The reaction H2O(g) → O(surface) + H2(g) on 4H-SiC(0001), with one H on each top Si atom, after adsorbing 6.1 O per nm² (periodic surface cell, 0.98 nm² in area) was studied in rev-vdW-DF2//r2SCAN+rVV10 (remark: r2SCAN+rVV10 missed its lab check on metals; a rebuilt layer, which a real surface needn't reach; on the hexagonally stacked one of this polytype's two terraces; this coverage is unstable against its neighbours, or a lower structure was missed), where its mean energy of reaction for building up this coverage from zero equals -1.23 eV.

Within r2SCAN with semicore states, a Zn atom (bonded to 4 O at 1.90 to 2.10 Å) in amorphous multicomponent oxide with In, Ga and Zn cations in a mole ratio of 2:1:2 (pristine, quenched model 3) (remark: such values missed their lab check; a learned potential made the glass) is found to have a nuclear quadrupole coupling constant C_Q of ⁶⁷Zn of -24.7 MHz.

Within DFT (LDA), a single layer of SnS-type GeSe (strained by +2% along zigzag and clamped along armchair, atoms relaxed from a polar structure) (remark: not checked against measurements) is found to have a 2D stress in the armchair direction (tensile positive) of 0.48 N/m and a 2D stress σ along the zigzag direction (σ > 0 for tension) of 1.17 N/m.

AlCl3/chlorinated m-HfO2(-111) with 2.3 terminal + 6.9 bridging Cl nm⁻² (molecular adsorbate, areal density 0.76 nm⁻²) was studied in rev-vdW-DF2//r2SCAN+rVV10 (remark: not checked against measurements; counts from the monomer, though the vapour can be largely dimers), where its E_slab+ads − E_slab − E_ads,free equals -0.88 eV.

The reaction H* + H* → H2(g) (recombinative desorption) at the two atoms of one dimer (Si-H and Si-H) on hydrogen-covered silicon (001)-2×1 surface with a single antimony atom in the nearest like top-layer site without a bond to the reaction site (hydrogen-free antimony atom, 2.36 nm² lateral cell) was studied in rev-vdW-DF2//r2SCAN+rVV10 (remark: not checked against measurements), where its overall reaction energy, products separated equals 1.96 eV, its reaction energy ΔE before by-product desorption, products adsorbed equals 1.90 eV and its ΔE_des of the gaseous product equals 0.06 eV.

Within transition-state theory on rev-vdW-DF2//r2SCAN+rVV10, the reaction HfCl4 → HfCl3* + Cl* (opening one of the surface's Si-O bonds) on (101)-oriented α-cristobalite SiO2 with surface Si–H species at an areal density of 4.9 nm⁻² (in-plane cell area 1.63 nm², pressure of the gas 10 Pa) (remark: this method missed its lab check on sticking probabilities; with estimated vibrations) is found to have a log10 of the surface reaction rate constant relative to the adsorbed state, k in s⁻¹, T = 250 °C of -3.0.

Within r2SCAN+rVV10//rev-vdW-DF2, HCOOH on the (0001) surface of ruthenium precovered with 5.9 CO species per nm² (slab area 1.02 × 10⁻¹⁴ cm² per cell) (remark: the same calculation in rev-vdW-DF2 missed its lab check on clean surfaces) is found to have a chemisorption or physisorption energy (negative if bound) of -1.19 eV and an adsorption energy difference from the bare surface (positive if weaker) of -0.17 eV.

Within PBE0-D3(BJ) on r2SCAN+rVV10 geometries, one NH3 molecule in sp²-bonded amorphous BN (at the migration bottleneck of one glass model, inside a ring with 6 B and 6 N members, centred 1.88 Å from the nearest atom before gas insertion, tightest contact 1.82 Å from guest H to host N) (remark: not checked against measurements; the glass is a bond-switching model; for the intact gas, which may also react with the glass; a lower path may be missing) is found to have a permeation energy barrier ΔE_perm (top of the easiest pathway through the glass, with the free gas as zero) of 3.10 eV and a diffusion barrier (highest point on the lowest-barrier path through the glass, relative to the lowest-energy site) of 4.67 eV.